Calculated properties

Q: What does r²SCAN+rVV10 give for tetragonal Bi3SnPt4Ba2 [P-4m2, #115]?
A: The Im ε_inter at ħω = 0.5 eV is 62, the Im ε_inter at ħω = 0.75 eV is 35, the Im ε_inter at ħω = 1 eV is 23, the Im ε_inter at ħω = 1.25 eV is 17, the Im ε_inter at ħω = 1.5 eV is 18 and the Im ε_inter at ħω = 2 eV is 15.

Q: What does r²SCAN give for AgGaSn [Cm]?
A: The Im ε_inter at ħω = 3 eV is 10 and the Im ε_inter at ħω = 5 eV is 3.1.

Task: estimate the r²SCAN result for Y5Pd2Te [I4/mcm].
Answer: Im ε_inter at ħω = 3 eV 6.8 and Im ε_inter at ħω = 5 eV 7.5

Q: What does r²SCAN give for Y2CoPd [P4/mmm]?
A: The Im ε_inter at ħω = 0.5 eV is 18, the Im ε_inter at ħω = 0.75 eV is 9.4, the Im ε_inter at ħω = 1 eV is 14, the Im ε_inter at ħω = 1.25 eV is 16, the Im ε_inter at ħω = 1.5 eV is 16 and the Im ε_inter at ħω = 2 eV is 16.

Task: estimate the r²SCAN result for tetragonal Pd6TaY [P4/mmm, #123].
Answer: Im ε_inter at ħω = 3 eV 21 and Im ε_inter at ħω = 5 eV 8.9

Task: estimate the r²SCAN result for ScVFe [Imma].
Answer: Im ε_inter at ħω = 0.5 eV 52, Im ε_inter at ħω = 0.75 eV 47, Im ε_inter at ħω = 1 eV 47, Im ε_inter at ħω = 1.25 eV 39, Im ε_inter at ħω = 1.5 eV 37 and Im ε_inter at ħω = 2 eV 23

Q: What does r²SCAN give for tetragonal AlAgLa6 [I4/mmm, #139]?
A: The Im ε_inter at ħω = 3 eV is 8.4 and the Im ε_inter at ħω = 5 eV is 4.0.

Q: What does r²SCAN give for tetragonal Al4ZnPd2 [P4/mmm, #123]?
A: The Im ε_inter at ħω = 0.5 eV is 50, the Im ε_inter at ħω = 0.75 eV is 20, the Im ε_inter at ħω = 1 eV is 18, the Im ε_inter at ħω = 1.25 eV is 16, the Im ε_inter at ħω = 1.5 eV is 13 and the Im ε_inter at ħω = 2 eV is 16.

Task: estimate the r²SCAN+rVV10 result for tetragonal GaCa2SrN [P4/mmm, #123].
Answer: Im ε_inter at ħω = 0.5 eV 16, Im ε_inter at ħω = 0.75 eV 8.3, Im ε_inter at ħω = 1 eV 7.3, Im ε_inter at ħω = 1.25 eV 11, Im ε_inter at ħω = 1.5 eV 7.3 and Im ε_inter at ħω = 2 eV 5.1

Q: What does r²SCAN give for tetragonal Cr2USi2 [I4/mmm, #139]?
A: The Im ε_inter at ħω = 0.5 eV is 13, the Im ε_inter at ħω = 0.75 eV is 31, the Im ε_inter at ħω = 1 eV is 26, the Im ε_inter at ħω = 1.25 eV is 22, the Im ε_inter at ħω = 1.5 eV is 19 and the Im ε_inter at ħω = 2 eV is 22.

Q: What does r²SCAN give for Pt2CuB [Cmcm]?
A: The Im ε_inter at ħω = 3 eV is 14 and the Im ε_inter at ħω = 5 eV is 7.2.

Task: estimate the r²SCAN result for tetragonal InRu2Zr3 [P4/mmm, #123].
Answer: Im ε_inter at ħω = 3 eV 17 and Im ε_inter at ħω = 5 eV 14

Q: What does r²SCAN+rVV10 give for Sb2Se [P2/m]?
A: The Im ε_inter at ħω = 0.5 eV is 121, the Im ε_inter at ħω = 0.75 eV is 80, the Im ε_inter at ħω = 1 eV is 54, the Im ε_inter at ħω = 1.25 eV is 48, the Im ε_inter at ħω = 1.5 eV is 35 and the Im ε_inter at ħω = 2 eV is 18.

Q: What does r²SCAN give for Y3MgRh2 [P4/mmm]?
A: The Im ε_inter at ħω = 3 eV is 10 and the Im ε_inter at ħω = 5 eV is 9.0.

Q: What does r²SCAN give for Ca2ScIn3 [Cmmm]?
A: The Im ε_inter at ħω = 0.5 eV is 39, the Im ε_inter at ħω = 0.75 eV is 26, the Im ε_inter at ħω = 1 eV is 21, the Im ε_inter at ħω = 1.25 eV is 20, the Im ε_inter at ħω = 1.5 eV is 21 and the Im ε_inter at ħω = 2 eV is 24.

Task: estimate the r²SCAN result for tetragonal GaNbZr2 [P4/mmm, #123].
Answer: Im ε_inter at ħω = 0.5 eV 66, Im ε_inter at ħω = 0.75 eV 43, Im ε_inter at ħω = 1 eV 27, Im ε_inter at ħω = 1.25 eV 24, Im ε_inter at ħω = 1.5 eV 23 and Im ε_inter at ħω = 2 eV 21

Q: What does r²SCAN give for Sc3Ag3Ge2Si [P-62m]?
A: The Im ε_inter at ħω = 3 eV is 17 and the Im ε_inter at ħω = 5 eV is 8.8.

Task: estimate the r²SCAN result for hexagonal Hf6Ge2B [P-62m, #189].
Answer: Im ε_inter at ħω = 0.5 eV 39, Im ε_inter at ħω = 0.75 eV 26, Im ε_inter at ħω = 1 eV 20, Im ε_inter at ħω = 1.25 eV 17, Im ε_inter at ħω = 1.5 eV 23 and Im ε_inter at ħω = 2 eV 29

Task: estimate the r²SCAN result for Sr2CuGe3 [Fmmm].
Answer: Im ε_inter at ħω = 3 eV 12 and Im ε_inter at ħω = 5 eV 7.2

Task: estimate the r²SCAN result for CaPt2GaSn [P4/nmm].
Answer: Im ε_inter at ħω = 0.5 eV 98, Im ε_inter at ħω = 0.75 eV 42, Im ε_inter at ħω = 1 eV 36, Im ε_inter at ħω = 1.25 eV 27, Im ε_inter at ħω = 1.5 eV 22 and Im ε_inter at ħω = 2 eV 9.0

Task: estimate the r²SCAN result for orthorhombic In3Ir2Ca [Cmcm, #63].
Answer: Im ε_inter at ħω = 0.5 eV 83, Im ε_inter at ħω = 0.75 eV 42, Im ε_inter at ħω = 1 eV 25, Im ε_inter at ħω = 1.25 eV 17, Im ε_inter at ħω = 1.5 eV 13 and Im ε_inter at ħω = 2 eV 14

Task: estimate the r²SCAN result for La2Rh3IrSi4 [P-4m2].
Answer: Im ε_inter at ħω = 0.5 eV 47, Im ε_inter at ħω = 0.75 eV 53, Im ε_inter at ħω = 1 eV 39, Im ε_inter at ħω = 1.25 eV 24, Im ε_inter at ħω = 1.5 eV 18 and Im ε_inter at ħω = 2 eV 14

Q: What does r²SCAN give for tetragonal PdRhBaAs2 [I-4m2, #119]?
A: The Im ε_inter at ħω = 3 eV is 7.0 and the Im ε_inter at ħω = 5 eV is 6.9.

Q: What does r²SCAN give for Sc3AsN [Cmcm]?
A: The Im ε_inter at ħω = 0.5 eV is 23, the Im ε_inter at ħω = 0.75 eV is 20, the Im ε_inter at ħω = 1 eV is 12, the Im ε_inter at ħω = 1.25 eV is 13, the Im ε_inter at ħω = 1.5 eV is 11 and the Im ε_inter at ħω = 2 eV is 9.0.

Task: estimate the r²SCAN result for orthorhombic Ga2Pd5Ba [Immm, #71].
Answer: Im ε_inter at ħω = 3 eV 12 and Im ε_inter at ħω = 5 eV 4.0

Q: What does r²SCAN give for tetragonal In6IrSr [P4/mmm, #123]?
A: The Im ε_inter at ħω = 3 eV is 13 and the Im ε_inter at ħω = 5 eV is 5.3.

Task: estimate the r²SCAN result for Au [R-3m].
Answer: Im ε_inter at ħω = 0.5 eV 0.00, Im ε_inter at ħω = 0.75 eV 0.00, Im ε_inter at ħω = 1 eV 0.00, Im ε_inter at ħω = 1.25 eV 0.00, Im ε_inter at ħω = 1.5 eV 0.00 and Im ε_inter at ħω = 2 eV 0.50

Q: What does r²SCAN give for NbWMo2 [Fm-3m]?
A: The Im ε_inter at ħω = 0.5 eV is 48, the Im ε_inter at ħω = 0.75 eV is 31, the Im ε_inter at ħω = 1 eV is 33, the Im ε_inter at ħω = 1.25 eV is 35, the Im ε_inter at ħω = 1.5 eV is 34 and the Im ε_inter at ħω = 2 eV is 21.

Task: estimate the r²SCAN result for tetragonal SnTa2Ti [P4/mmm, #123].
Answer: Im ε_inter at ħω = 0.5 eV 54, Im ε_inter at ħω = 0.75 eV 45, Im ε_inter at ħω = 1 eV 39, Im ε_inter at ħω = 1.25 eV 35, Im ε_inter at ħω = 1.5 eV 35 and Im ε_inter at ħω = 2 eV 24

Q: What does r²SCAN give for cubic ZnPdRhY [F-43m, #216]?
A: The Im ε_inter at ħω = 0.5 eV is 96, the Im ε_inter at ħω = 0.75 eV is 37, the Im ε_inter at ħω = 1 eV is 26, the Im ε_inter at ħω = 1.25 eV is 24, the Im ε_inter at ħω = 1.5 eV is 20 and the Im ε_inter at ħω = 2 eV is 16.

Q: What does r²SCAN give for Zr2MoPt [P4/mmm]?
A: The Im ε_inter at ħω = 0.5 eV is 57, the Im ε_inter at ħω = 0.75 eV is 56, the Im ε_inter at ħω = 1 eV is 43, the Im ε_inter at ħω = 1.25 eV is 36, the Im ε_inter at ħω = 1.5 eV is 30 and the Im ε_inter at ħω = 2 eV is 26.

Task: estimate the r²SCAN result for rhombohedral Al7Ag2YCa2 [R-3m, #166].
Answer: Im ε_inter at ħω = 0.5 eV 78, Im ε_inter at ħω = 0.75 eV 40, Im ε_inter at ħω = 1 eV 27, Im ε_inter at ħω = 1.25 eV 25, Im ε_inter at ħω = 1.5 eV 24 and Im ε_inter at ħω = 2 eV 23